gas-phase ligand exchange Rh(hfac)(CO)2 + AlH3 → RhH(CO)2 + AlH2(hfac), hfac: hexafluoroacetylacetonate by transition-state theory with Eckart tunneling on ωB97M-V//ωB97X-D3(BJ) (remark: not checked against measurements; in ωB97M-V at 300 °C it's limited by collisions, so only an upper bound; overstated, as the saddle lies below the reactants; the pair may be trapped as a complex) → log10 of the reaction efficiency k/k_coll at 100 °C in the high-pressure limit 0.0, log10 of the reaction efficiency k/k_coll at 200 °C in the high-pressure limit 0.0, log10 of the reaction efficiency k/k_coll at 300 °C in the high-pressure limit 0.0, log10 of the reaction efficiency k/k_coll at 400 °C in the high-pressure limit 0.0
bare TiN(100), reaction [C2H5O]* + Ru(PhEt)(Et-chd) → [C2H5O]Ru(PhEt)* + Et-chd (Ru(PhEt)(Et-chd) = (1-ethyl-1,4-cyclohexadiene)(ethylbenzene)ruthenium) at a full inhibitor layer of ethanol (bound by EtOH → C2H5O* + ½ H2; 6.7 per nm²), 1.78 nm² cell, gas at 10 Pa by transition-state theory on r2SCAN+rVV10 (remark: not checked against measurements; from a constrained structure, not a true saddle; with estimated vibrations) → lg of the reactive collision probability at the surface at 250 °C -56.5
amorphous TiO2 surface bearing 4.1 OH groups per nm², reaction C4H10O3P* + H2 → BuPO3H2 + H* at a full inhibitor layer of butylphosphonic acid (bound by BuPO3H2 + OH* → PC4H10O3* + H2O; 3.4 per nm²), 1.46 nm² cell, gas at 10 Pa by transition-state theory on rev-vdW-DF2//r2SCAN+rVV10 (remark: r2SCAN+rVV10 missed its lab check on layers' densities and losses; a lower path may exist; no saddle was found; one patch of a glass that a learned potential made) → lg of the reactive collision probability at the surface at 250 °C -25.7
gas-phase reaction MoOF4 + Si(OH)(OSiH3)3 → MoO(OH)F3 + SiF(OSiH3)3, second reactant: a molecular model of a lone silanol; surface modeled: silica by transition-state theory with Eckart tunneling on ωB97M-V//ωB97X-D3(BJ) (remark: not checked against measurements) → log10 of the reaction efficiency k/k_coll at 100 °C in the high-pressure limit -9.2, log10 of the reaction efficiency k/k_coll at 200 °C in the high-pressure limit -8.9, log10 of the reaction efficiency k/k_coll at 300 °C in the high-pressure limit -8.6, log10 of the reaction efficiency k/k_coll at 400 °C in the high-pressure limit -8.4
the gas-phase protolysis Mo(CH2CHCH2)Cp(CO)2 + N2H4 → Mo(NH2NH)Cp(CO)2 + CH3CHCH2 by transition-state theory with Eckart tunneling on ωB97M-V//ωB97X-D3(BJ) (remark: this method missed its lab check on rates) → log10 of the reaction efficiency k/k_coll at 100 °C in the high-pressure limit -21.3, log10 of the reaction efficiency k/k_coll at 200 °C in the high-pressure limit -17.9, log10 of the reaction efficiency k/k_coll at 300 °C in the high-pressure limit -15.7, log10 of the reaction efficiency k/k_coll at 400 °C in the high-pressure limit -14.1
amorphous SiO2 surface bearing 4.1 OH groups per nm², reaction O-H* + HfCp(NMe2)3 → O-Hf(C5H5)(NMe2)2* + HNMe2 (HfCp(NMe2)3 = (cyclopentadienyl)tris(dimethylamido)hafnium) at a full inhibitor layer of trimethoxy(propyl)silane (bound by Si(nPr)(OMe)3 + H* → SiC5H13O2* + CH4O; 2.8 per nm²), 1.45 nm² cell, gas at 10 Pa by transition-state theory on r2SCAN+rVV10 (remark: not checked against measurements; a higher saddle may lie on the way; no saddle was found; one patch of a glass that a learned potential made; the products lie above the transition state; the slab has a lower form; with estimated vibrations) → lg of the reactive collision probability at the surface at 250 °C -31.6
gas-phase abstraction Sc(MeCp)3 + H → Sc(cyclo[C(CH2)CHCHCHCH])(MeCp)2 + H2 by transition-state theory with Eckart tunneling on ωB97M-V//ωB97X-D3(BJ) (remark: not checked against measurements) → log10 of the reaction efficiency k/k_coll at 100 °C in the high-pressure limit -6.0, log10 of the reaction efficiency k/k_coll at 200 °C in the high-pressure limit -5.3, log10 of the reaction efficiency k/k_coll at 300 °C in the high-pressure limit -4.8, log10 of the reaction efficiency k/k_coll at 400 °C in the high-pressure limit -4.5
bare Ru(0001), reaction SiH3(NiPr2) → SiH2(NiPr2)* + H* (SiH3(NiPr2) = (diisopropylamino)silane), 1.01 nm² cell, gas at 10 Pa by transition-state theory on rev-vdW-DF2//r2SCAN+rVV10 (remark: this method missed its lab check on sticking probabilities; a lower, reacted state exists; an upper limit; no saddle was found) → lg of the reactive collision probability at the surface at 250 °C 0.0
bimolecular gas-phase abstraction step H + Si(OCH3)4 → Si(OCH2)(OCH3)3 + H2 by transition-state theory with Eckart tunneling on ωB97M-V//ωB97X-D3(BJ) → log10 of the reaction efficiency k/k_coll at 100 °C in the high-pressure limit -5.7, log10 of the reaction efficiency k/k_coll at 200 °C in the high-pressure limit -4.9, log10 of the reaction efficiency k/k_coll at 300 °C in the high-pressure limit -4.4, log10 of the reaction efficiency k/k_coll at 400 °C in the high-pressure limit -4.0
clean Mo(110), reaction MoO2Cl2 → MoO2Cl* + Cl* at a full inhibitor layer of benzaldehyde (bound by benzaldehyde → C7H5O* + ½ H2; 2.0 per nm²), less one molecule per cell,, 1.54 nm² cell, gas at 10 Pa by transition-state theory on rev-vdW-DF2//r2SCAN+rVV10 (remark: not checked against measurements; an upper limit; with estimated vibrations) → lg of the reactive collision probability at the surface at 400 °C 0.0
amorphous HfO2 with 6.7 OH per nm², reaction O-H* + MoCl5 → O-MoCl4* + HCl at a full inhibitor layer of 3-hexyne (bound by hexyne + H* → C6H11*; 2.5 per nm²), less one molecule per cell,, 1.19 nm² cell, gas at 10 Pa by transition-state theory on rev-vdW-DF2//r2SCAN+rVV10 (remark: not checked against measurements; from a constrained structure, not a true saddle; one patch of a glass that a learned potential made; the true top may be higher; with estimated vibrations) → lg of the reactive collision probability at the surface at 400 °C 0.0
hydroxylated m-ZrO2(-111), bridging OH coverage 4.5 nm⁻², reaction O-H* + HfCl4 → O-HfCl3* + HCl at a full inhibitor layer of trimethoxy(propyl)silane (bound by Si(nPr)(OMe)3 + H* → SiC5H13O2* + CH4O; 2.3 per nm²), less one molecule per cell,, 1.33 nm² cell, gas at 10 Pa by transition-state theory on rev-vdW-DF2//r2SCAN+rVV10 (remark: not checked against measurements; no saddle was found; the products lie above the transition state; with estimated vibrations) → lg of the reactive collision probability at the surface at 250 °C 0.0
the gas-phase oxidative addition IrCl(CO)2 + H2 → IrH2Cl(CO)2 by transition-state theory with Eckart tunneling on ωB97M-V//ωB97X-D3(BJ) (remark: this method missed its lab check on rates; overstated, as the saddle lies below the reactants; may be far slower at low pressure) → log10 of the reaction efficiency k/k_coll at 100 °C in the high-pressure limit 0.0, log10 of the reaction efficiency k/k_coll at 200 °C in the high-pressure limit -0.2, log10 of the reaction efficiency k/k_coll at 300 °C in the high-pressure limit -0.5, log10 of the reaction efficiency k/k_coll at 400 °C in the high-pressure limit -0.8
gas-phase abstraction from SiH3N(CH3)2 by NH2 to form SiH2N(CH3)2 and NH3 by transition-state theory with Eckart tunneling on ωB97M-V//ωB97X-D3(BJ) → log10 of the reaction efficiency k/k_coll at 100 °C in the high-pressure limit -5.9, log10 of the reaction efficiency k/k_coll at 200 °C in the high-pressure limit -5.5, log10 of the reaction efficiency k/k_coll at 300 °C in the high-pressure limit -5.2, log10 of the reaction efficiency k/k_coll at 400 °C in the high-pressure limit -5.0
gas-phase conversion of SiH(CH3)3 to CH3Si(CH3)2SiH3 via silylation by Si2H6 with release of SiH4 by transition-state theory with Eckart tunneling on ωB97M-V//ωB97X-D3(BJ) (remark: not checked against measurements) → log10 of the reaction efficiency k/k_coll at 100 °C in the high-pressure limit -42.8, log10 of the reaction efficiency k/k_coll at 200 °C in the high-pressure limit -34.9, log10 of the reaction efficiency k/k_coll at 300 °C in the high-pressure limit -29.7, log10 of the reaction efficiency k/k_coll at 400 °C in the high-pressure limit -26.1
amorphous Ta2O5 surface bearing 4.7 OH groups per nm², reaction O-H* + HfCl4 → O-HfCl3* + HCl at a full inhibitor layer of bis(dimethylamino)dimethylsilane (bound by SiMe2(NMe2)2 + H* → SiC4H12N* + C2H7N; 3.1 per nm²), less one molecule per cell,, 1.27 nm² cell, gas at 10 Pa by transition-state theory on r2SCAN+rVV10 (remark: not checked against measurements; one patch of a glass that a learned potential made; other bonds change too; the slab has a lower form; with estimated vibrations) → lg of the reactive collision probability at the surface at 250 °C -1.8
amorphous InGaZnO4 with 6.9 OH per nm², reaction O-H* + Ru(EtCp)2 → O-Ru(EtCp)* + EtCpH (Ru(EtCp)2 = bis(ethylcyclopentadienyl)ruthenium) at a full inhibitor layer of (dimethylamino)trimethylsilane (bound by SiMe3(NMe2) + H* → SiC3H9* + C2H7N; 3.4 per nm²), 1.16 nm² cell, gas at 10 Pa by transition-state theory on r2SCAN+rVV10 (remark: not checked against measurements; from a constrained structure, not a true saddle; one patch of a glass that a learned potential made; the slab has a lower form; with estimated vibrations) → lg of the reactive collision probability at the surface at 250 °C -48.9
bare C54-phase TiSi2(001), reaction SiMe3(NMe2) → C5H14NSi* + H* (by C-H scission; SiMe3(NMe2) = (dimethylamino)trimethylsilane), 1.57 nm² cell, gas at 10 Pa by transition-state theory on optB88-vdW//r2SCAN+rVV10 (remark: r2SCAN+rVV10 missed its lab check on sticking probabilities; the slab has a lower form) → lg of the reactive collision probability at the surface at 250 °C -3.9
a-Si2N2O with mixed termination (1.7 NH2 + 3.4 OH + 3.4 NH per nm²), reaction O-H* + BCl3 → O-BCl2* + HCl, 1.18 nm² cell, gas at 10 Pa by transition-state theory on rev-vdW-DF2//r2SCAN+rVV10 (remark: this method missed its lab check on sticking probabilities; a lower path may exist; a proton moves first, over the path's highest saddle; its edge-sharing tetrahedra may be unusually reactive; one patch of a glass that a learned potential made; the slab has a lower form) → lg of the reactive collision probability at the surface at 250 °C 0.0
gas-phase reaction MoOF4 + Si(NH2)(OSiH3)3 → MoO(NH2)F3 + SiF(OSiH3)3, second reactant: a molecular model of an amino group on oxide; surface modeled: silicon oxynitride by transition-state theory with Eckart tunneling on ωB97M-V//ωB97X-D3(BJ) (remark: not checked against measurements; overstated, as the saddle lies below the reactants) → log10 of the reaction efficiency k/k_coll at 100 °C in the high-pressure limit -6.1, log10 of the reaction efficiency k/k_coll at 200 °C in the high-pressure limit -6.5, log10 of the reaction efficiency k/k_coll at 300 °C in the high-pressure limit -6.7, log10 of the reaction efficiency k/k_coll at 400 °C in the high-pressure limit -6.8
gas-phase ligand exchange Ta((CH3)3CN)(N(CH3)2)3 + Si2H6 → TaH((CH3)3CN)(N(CH3)2)2 + CH3N(CH3)SiH2SiH3 by transition-state theory with Eckart tunneling on ωB97M-V//ωB97X-D3(BJ) (remark: not checked against measurements) → log10 of the reaction efficiency k/k_coll at 100 °C in the high-pressure limit -11.4, log10 of the reaction efficiency k/k_coll at 200 °C in the high-pressure limit -10.4, log10 of the reaction efficiency k/k_coll at 300 °C in the high-pressure limit -9.8, log10 of the reaction efficiency k/k_coll at 400 °C in the high-pressure limit -9.3
ligand-exchange pathway from MoF6 + SiCl4 to MoClF5 + SiCl3F in the gas phase by transition-state theory with Eckart tunneling on ωB97M-V//ωB97X-D3(BJ) (remark: not checked against measurements) → log10 of the reaction efficiency k/k_coll at 100 °C in the high-pressure limit -21.9, log10 of the reaction efficiency k/k_coll at 200 °C in the high-pressure limit -18.4, log10 of the reaction efficiency k/k_coll at 300 °C in the high-pressure limit -16.1, log10 of the reaction efficiency k/k_coll at 400 °C in the high-pressure limit -14.4
the gas-phase ligand exchange SiBr4 + SiH3N(CH3)2 → SiBr3N(CH3)2 + SiH3Br by transition-state theory with Eckart tunneling on ωB97M-V//ωB97X-D3(BJ) (remark: not checked against measurements; part of the path wasn't followed, so the barrier may be higher) → log10 of the reaction efficiency k/k_coll at 100 °C in the high-pressure limit -17.2, log10 of the reaction efficiency k/k_coll at 200 °C in the high-pressure limit -15.0, log10 of the reaction efficiency k/k_coll at 300 °C in the high-pressure limit -13.5, log10 of the reaction efficiency k/k_coll at 400 °C in the high-pressure limit -12.4
amorphous MoO3, OH coverage 4.1 nm⁻² (native MoOx model), reaction O-H* + Hf(NMe2)4 → O-Hf(NMe2)3* + HNMe2 (Hf(NMe2)4 = tetrakis(dimethylamido)hafnium), 1.46 nm² cell, gas at 10 Pa by transition-state theory on rev-vdW-DF2//r2SCAN+rVV10 (remark: this method missed its lab check on sticking probabilities; an upper limit; no saddle was found; one patch of a glass that a learned potential made; the path was followed in a higher electronic state) → lg of the reactive collision probability at the surface at 250 °C 0.0
the gas-phase abstraction Ni(dmap)2 + OH → Ni(CH3N(CH3)CH2CH(CH2)O)(dmap) + H2O, dmap: 1-dimethylamino-2-propoxide by transition-state theory with Eckart tunneling on ωB97M-V//ωB97X-D3(BJ) (remark: not checked against measurements; overstated, as the saddle lies below the reactants) → log10 of the reaction efficiency k/k_coll at 100 °C in the high-pressure limit -2.0, log10 of the reaction efficiency k/k_coll at 200 °C in the high-pressure limit -2.5, log10 of the reaction efficiency k/k_coll at 300 °C in the high-pressure limit -2.8, log10 of the reaction efficiency k/k_coll at 400 °C in the high-pressure limit -3.0
gas-phase reaction WF6 + cyclo[NHSiH2NHSiH2] → W(NHSiH2NHSiH2F)F5, second reactant: a molecular model of a silazane ring of two Si; surface modeled: silicon nitride by transition-state theory with Eckart tunneling on ωB97M-V//ωB97X-D3(BJ) (remark: not checked against measurements; a structure keeps a stray imaginary mode; overstated, as the saddle lies below the reactants) → log10 of the reaction efficiency k/k_coll at 100 °C in the high-pressure limit -5.7, log10 of the reaction efficiency k/k_coll at 200 °C in the high-pressure limit -5.8, log10 of the reaction efficiency k/k_coll at 300 °C in the high-pressure limit -5.8, log10 of the reaction efficiency k/k_coll at 400 °C in the high-pressure limit -5.8
gas-phase ligand exchange Ir(acac)(CO)2 + SiH(CH3)3 → IrH(CO)2 + Si(CH3)3(OC(CH3)(CHC(CH3)(O))), acac: acetylacetonate by transition-state theory with Eckart tunneling on ωB97M-V//ωB97X-D3(BJ) (remark: not checked against measurements) → log10 of the reaction efficiency k/k_coll at 100 °C in the high-pressure limit -19.6, log10 of the reaction efficiency k/k_coll at 200 °C in the high-pressure limit -16.7, log10 of the reaction efficiency k/k_coll at 300 °C in the high-pressure limit -14.9, log10 of the reaction efficiency k/k_coll at 400 °C in the high-pressure limit -13.5
gas-phase ligand exchange Mo(N(CH3)2)4 + BH3 → MoH(N(CH3)2)3 + BH2N(CH3)2 by transition-state theory with Eckart tunneling on ωB97M-V//ωB97X-D3(BJ) (remark: not checked against measurements; in ωB97M-V at 300 °C it's limited by collisions, so only an upper bound; needs a change of spin, so may be far slower; overstated, as the saddle lies below the reactants) → log10 of the fraction of collisions leading to reaction at 100 °C (singlet path, high-pressure limit) 0.0, log10 of the fraction of collisions leading to reaction at 200 °C (singlet path, high-pressure limit) 0.0, log10 of the fraction of collisions leading to reaction at 300 °C (singlet path, high-pressure limit) 0.0, log10 of the fraction of collisions leading to reaction at 400 °C (singlet path, high-pressure limit) 0.0
gas-phase oxidative addition Rh(C2H4)(acac) + SiH2Cl2 → Rh(SiH2Cl)(C2H4)(acac)Cl, acac: acetylacetonate by transition-state theory with Eckart tunneling on ωB97M-V//ωB97X-D3(BJ) (remark: this method missed its lab check on rates; in ωB97M-V at 300 °C it's limited by collisions, so only an upper bound; overstated, as the saddle lies below the reactants; may be far slower at low pressure) → log10 of the reaction efficiency k/k_coll at 100 °C in the high-pressure limit 0.0, log10 of the reaction efficiency k/k_coll at 200 °C in the high-pressure limit 0.0, log10 of the reaction efficiency k/k_coll at 300 °C in the high-pressure limit -0.1, log10 of the reaction efficiency k/k_coll at 400 °C in the high-pressure limit -0.5
gas-phase ligand-transfer reaction leading from WF6 + Al(N(CH3)2)3 to W(N(CH3)2)F5 + Al(N(CH3)2)2F by transition-state theory with Eckart tunneling on ωB97M-V//ωB97X-D3(BJ) (remark: not checked against measurements; overstated, as the saddle lies below the reactants) → log10 of the reaction efficiency k/k_coll at 100 °C in the high-pressure limit -5.6, log10 of the reaction efficiency k/k_coll at 200 °C in the high-pressure limit -5.6, log10 of the reaction efficiency k/k_coll at 300 °C in the high-pressure limit -5.5, log10 of the reaction efficiency k/k_coll at 400 °C in the high-pressure limit -5.5
gas-phase abstraction Ru(cymene)(tmm) + H → Ru(cyclo[C(CH(CH3)2)CHCHC(CH2)CHCH])(tmm) + H2, cymene: p-cymene, tmm: trimethylenemethane by transition-state theory with Eckart tunneling on ωB97M-V//ωB97X-D3(BJ) (remark: not checked against measurements) → log10 of the reaction efficiency k/k_coll at 100 °C in the high-pressure limit -6.2, log10 of the reaction efficiency k/k_coll at 200 °C in the high-pressure limit -5.5, log10 of the reaction efficiency k/k_coll at 300 °C in the high-pressure limit -5.0, log10 of the reaction efficiency k/k_coll at 400 °C in the high-pressure limit -4.6
RhCl(PF3)2 + CH3CH2I → Rh(C2H5)ClI(PF3)2 (gas phase, oxidative addition) by transition-state theory with Eckart tunneling on ωB97M-V//ωB97X-D3(BJ) (remark: this method missed its lab check on rates; may be far slower at low pressure; backside and radical paths weren't searched) → log10 of the reaction efficiency k/k_coll at 100 °C in the high-pressure limit -7.5, log10 of the reaction efficiency k/k_coll at 200 °C in the high-pressure limit -7.2, log10 of the reaction efficiency k/k_coll at 300 °C in the high-pressure limit -7.0, log10 of the reaction efficiency k/k_coll at 400 °C in the high-pressure limit -6.8